Computed values

Compound; Symmetry; Case; lab value; Method; Remark; Result
Li4Cu4P3; P-3m1; (0001) surface; -; DFT (r2SCAN); -; surface energy σ 0.4 J m⁻²
PmRhAs; I41md; -; -; DFT (r2SCAN); 4f moments left out; magnetization M 0.0 μB per atom
WS2:Nb ([Nb] = 10^20.54 cm⁻³, growth temperature 1100 °C, anion share 0.6); -; -; -; VASP (PBEsol with hybrid band edges); -; "log10 of the hole concentration in cm⁻³ 20.54; acceptor ionisation energy 0.186 eV; log10 concentration at the solubility limit (at./cm³) 20.41; μ − μ_sat 0.114 eV"
LuAgTe2; No. 10; -; -; hybrid DFT (HSE06); -; calculated lowest direct bandgap 1.69 eV
La3Fe2H13; R-3m; -; -; DFT (r2SCAN); -; mean atomic volume 12 A^3/atom
LaRhGe; Pnma; (101) surface; -; DFT (r2SCAN); -; workfunction 2.3 eV
CsRbNb2N4; No. 61; substitutional Zr on the Nb site (Zr_Nb); -; a hydrogen-like model (on r2SCAN's band mass); a hydrogen-like estimate; "acceptor energy level EA measured from the top of the valence band 0.05 eV; deepest defect level measured from the nearest band edge 0.05 eV"
Ca3Al2P4; No. 15; -; density = 2.474 g/cm³ (monoclinic, 200 K, calculated from X-ray cell); DFT (r2SCAN); -; "crystal density 2.47 g/cm3; energy relative to competing phases -35 meV per atom; cohesive energy Ec 4.19 eV per atom"
Ti2AlSi3; No. 38; -; -; DFT (r2SCAN); -; E_f -0.6 eV per atom
InAlS3; No. 36; -; -; hybrid DFT (HSE06); -; E_f -0.9 eV per atom
LaRuPO; No. 129; -; -; DFT (PBE); -; magnetization M 0.0 μB per atom
YRuAl; Cmcm; (110) surface; -; DFT (r2SCAN); -; workfunction 2.9 eV
Er4VHO3(C2O4)2(HPO3)3·8H2O; P1; -; -; DFT (r2SCAN); 4f levels left out; calculated Eg 3.5 eV
Th3Ir; Pm-3m; -; -; DFT (PBE); -; "crystal density 13.71 g/cm3; cohesive energy Ec 6.54 eV per atom; N(EF) 1.80 per eV per atom"
LaCu; No. 62; (101) facet; -; DFT (r2SCAN); -; surface energy σ 0.9 J m⁻²
Be9Te6Se2Br2; No. 115; -; -; r2SCAN+rVV10; -; "crystal density 4.72 g/cm3; energy relative to competing phases 38 meV per atom; cohesive energy Ec 3.70 eV per atom"
ZrCl2F2; No. 139; -; -; r2SCAN+rVV10; -; "crystal density 2.75 g/cm3; cohesive energy Ec 5.10 eV per atom"
Au3Pd/Ir(111), 150 °C; -; -; -; RPBE adsorption energies and vibrations in a desorption rate by detailed balance; -; adsorbate desorption temperature 186 K
dilute Sb in Cu (360 °C, −0.5 GPa); -; -; -; PBEsol barriers and modes in the five-frequency model; positive pressure is hydrostatic tension; log10 solute diff. coeff. (cm2/s) -15.89
CuAlTe2; I-42d; -; density = 5.5 g/cm³ (chalcopyrite); r2SCAN+rVV10; -; "crystal density 5.31 g/cm3; cohesive energy Ec 3.62 eV per atom"
Ag3Te2S; No. 63; -; -; r2SCAN+rVV10; -; magnetization M 0.0 μB per atom
ZrO2: monoclinic ZrO2 with 3 O removed, in charge state +1, structure b2327a; -; -; -; our DFT code (PBEsol); -; E_rel (start = 0) -0.53 eV
Hf2Al; No. 140; (211) facet; -; DFT (r2SCAN); -; workfunction 4.2 eV
Si supercell with 1 additional As, 3 additional Si and a net charge of +2 (structure no. 498386); -; -; -; our DFT code (PBEsol); -; E_rel (start = 0) -0.84 eV